GaAs, P substitutional on Ga, charge state +2 | r2SCAN (remark: such values missed their lab check, which had only other elements; one k-point can split like atoms by about 0.3 eV) | initial-state Ga 2p core-level shift (CLS) in binding energy vs. pristine bulk, mean over 12 atoms 4.0 Å from the defect centre: 0.56 eV
the aqueous cleavage of the Ga-O bond of GaF2(H2O)-OGa(OH)2(H2O) (a cluster model of Ga2O3) by F⁻, 3 further explicit waters, etchant at 1 mol/L, a path on which the metal first binds the new group | ωB97M-V/SMD//B3LYP-D4 (remark: this method missed its lab check; includes the metal's uptake of water; the metal may hold too few waters; forms with a further bridge, which can be much lower, were left out) | ΔGRC relative to isolated reactants (T = 25 °C): -6.9 kJ mol⁻¹ | Gibbs free energy of the first transition state (Ga-F bond formation) relative to the separated reactants at 25 °C: 12.2 kJ mol⁻¹ | Gibbs free energy of the intermediate (bond intact, new non-water ligand on the metal) relative to the separated reactants at 25 °C: -29.8 kJ mol⁻¹ | Gibbs energy of the Ga–O cleavage transition state (TS2) at 25 °C measured from the reactants at infinite separation: 1.7 kJ mol⁻¹ | G(product complex) − G(separated reactants) at 25 °C: -11.5 kJ mol⁻¹
C11b WSi2(110) / about 10 Å of melt-quenched TiN / C11b WSi2(110) junction, small samples, N = 3, lowest-energy one taken, film stack named from the bottom layer upward, close-packed directions parallel | LAK + Landauer transport (remark: the same calculation in r2SCAN missed its lab check on sharp joins of pure metals; a learned potential made the glass; sensitive to the cell, as the crystal has few channels) | resistance–area product (RA): 14.9 fΩ m² | mean electron reflection probability: 65.8 % | area-normalised Landauer conductance, G/A: 0.04400 ×10¹⁵ S/m²
bare Mo(110), C atom (bonded to H and 2 C, and to Mo of the surface; one of 2 alike) of intact adsorbed HfCp2Me2, coverage 0.89 per nm² | r2SCAN on r2SCAN+rVV10 geometries (remark: partly dissociated, with a bond stretched by over 18%; at best metastable, as a reacted form is lower) | Bader effective charge of carbon in the ground state: -0.15 e | final-state Bader charge of C, including the core-hole charge: -1.28 e | screening electrons gained by the adsorbate with the core hole (Bader count, which overstates charge transfer): 0.80 | range (max − min) of C 1s shifts over like atoms in the initial-state approximation: 0.08 eV